First-principles data

Formula  Space group  System  Functional  Remark  Result
Ti atom dissolved interstitially in amorphous AlN  -  net charge +2, Fermi energy at midgap, cell average over ground-state sites  PBEsol on r2SCAN geometries  not checked against measurements; a learned potential made the glass  solution energy relative to bulk Ti 0.06 eV; dissolution energy with respect to a free Ti atom -5.77 eV
silver interstitial in hydrogenated SiCN glass, 39 at.% hydrogen  -  net charge +1, Fermi energy at midgap, cell average over ground-state sites  HSE06 on r2SCAN geometries  not checked against measurements; the glass is a bond-switching model; the glass settled further in some cells  dissolution energy with respect to a free Ag atom -0.40 eV
Nb$_2$N  P$\bar{3}$1m  La$_{\mathrm{Nb}}$  RPBE on r2SCAN geometries  not checked against measurements  solution energy of La relative to bulk La and bulk Nb 2.61 eV
Al$_2$Pt  Fm$\bar{3}$m  bromine trapped by the aluminum vacancy, Br coordination: 4 Pt + 6 Al, incl. E$_f$ of the Al vacancy, μ_Br from Br$_2$(g), μ_Al from elemental Al  r2SCAN+rVV10 on rescaled r2SCAN geometries  not checked against measurements  dissolution energy neglecting zero-point vibrations 2.41 eV; impurity solution energy after r2SCAN zero-point correction 2.42 eV
AlRu  Pm$\bar{3}$m  Ir$_{\mathrm{Al}}$  RPBE on r2SCAN geometries  not checked against measurements  solution energy of Ir relative to bulk Ir and bulk Al 2.01 eV
amorphous Hf2Si2O5N2  -  one H2 molecule, at one cell's lowest site, centred 2.18 Å from the nearest atom of the undisturbed glass, closest contact H to Hf 2.20 Å  PBE0-D3(BJ) on r2SCAN+rVV10 geometries  not checked against measurements; a learned potential made the glass  ΔE$_{sol}$ (free gas → dissolved state, negative if exothermic) -0.15 eV
WN  Pm$\bar{3}$m  Mg$_{\mathrm{i}}$  r2SCAN meta-GGA  not checked against measurements  solution energy of Mg relative to bulk Mg -1.30 eV
Ta$_2$N  P$\bar{3}$1m  Zn$_{\mathrm{Ta}}$  optB86b-vdW on r2SCAN geometries  not checked against measurements  solution energy of Zn relative to bulk Zn and bulk Ta 2.32 eV
HfC  Fm$\bar{3}$m  Ta$_{\mathrm{Hf}}$, Δμ$_i$ ≤ 0 and vacancy E$_f$ ≥ 0 as the only bounds on the rich limits, no limits from other compounds  r2SCAN meta-GGA  not checked against measurements  solution energy of Ta under Hf-rich conditions, relative to bulk Ta -0.48 eV; solution energy of Ta under C-rich conditions, relative to bulk Ta -1.93 eV
a-SnO$_2$  -  one Ne atom, lowest-energy solute site in one amorphous cell, centred 1.88 Å from the nearest atom of the solute-free host, minimum solute–host separation r(Ne–O) = 2.38 Å  r2SCAN on r2SCAN+rVV10 geometries  not checked against measurements; a learned potential made the glass  ΔE$_{sol}$ (free gas → dissolved state, negative if exothermic) 0.83 eV
Cs atom dissolved interstitially in amorphous Si$_2$N$_2$O  -  net charge +1, Fermi energy at midgap, cell average over ground-state sites  r2SCAN meta-GGA  not checked against measurements; a learned potential made the glass; the guest binds to a flaw of the glass in some cells; the glass settled further in some cells  solution energy relative to bulk Cs -0.86 eV; dissolution energy with respect to a free Cs atom -1.53 eV
Al$_3$Ti  I4/mmm  Nb$_{\mathrm{Ti}}$  PBEsol on r2SCAN geometries  not checked against measurements  solution energy of Nb relative to bulk Nb and bulk Ti -0.09 eV